Simulation summary

Q: What does HSE06+D3 give for LiKTe in P4/nmm?
A: The magnetization M is 0.00 μB per atom.